{"formula": "AlCpCl adsorbed on Al-terminated γ-TiAl(110)", "xc": "r²SCAN+rVV10//rev-vdW-DF2", "remark": "the same calculation in rev-vdW-DF2 missed its lab check; some starts fell apart, so it may be short-lived; the slab's lower magnetic state isn't used", "formation energy referenced to solid Al and gas-phase CH₄, HCl and H₂ [eV]": 3.74}
{"formula": "SiHCl₂_ads on tungsten (110)", "xc": "rev-vdW-DF2", "remark": "this method missed its lab check; some starts fell apart, so it may be short-lived", "formation energy relative to HCl(g), SiH₄(g) and H₂(g) [eV]": -3.83}
{"formula": "SiCl₃/MoSi₂(110) (tetragonal phase, Mo/Si-terminated)", "xc": "RPBE//rev-vdW-DF2", "remark": "the same calculation in rev-vdW-DF2 missed its lab check", "formation energy relative to HCl(g), SiH₄(g) and H₂(g) [eV]": -2.56}
{"formula": "Ti(NH)I2 adsorbed on N/Ti-terminated TiN(100)", "xc": "r²SCAN+rVV10//rev-vdW-DF2", "remark": "the same calculation in rev-vdW-DF2 missed its lab check", "formation energy referenced to solid Ti and gas-phase HI, NH₃ and H₂ [eV]": -5.65}
{"formula": "PH adspecies on the Si-terminated (011) surface of IrSi (cell axes b < a < c)", "xc": "rev-vdW-DF2", "remark": "this method missed its lab check", "formation energy relative to PH₃(g) and H₂(g) [eV]": -1.25}
{"formula": "interstitial O in amorphous InGaZnO4", "case": "at a site where it rests at charge 0 as a peroxide ion, with O bonded to Zn at 2.05 Å, Ga at 2.07 Å, and O bonded to Ga at 1.95 Å, Zn at 2.10 Å, In at 2.28 Å, Fermi level at the conduction band minimum, against ½O2", "xc": "HSE06", "remark": "a learned potential made the glass; not checked against measurements, and a related check on crystals missed; one site in one model", "E^f (q = 0) [eV]": 1.12, "E^f (q = -2) [eV]": -1.16}
{"formula": "dmap adsorbed on Ni/Si-terminated NiSi(111)", "case": "dmap: 1-dimethylamino-2-propoxide", "xc": "r²SCAN+rVV10//rev-vdW-DF2", "remark": "the same calculation in rev-vdW-DF2 missed its lab check", "formation energy relative to CH₄(g), H₂O(g), NH₃(g) and H₂(g) [eV]": 2.70}
{"formula": "single molybdenum adatom on the (321) surface of body-centered cubic molybdenum", "case": "ideal cut", "xc": "GGA-PBEsol", "remark": "not checked against measurements", "E^f with respect to bulk [eV]": 0.63}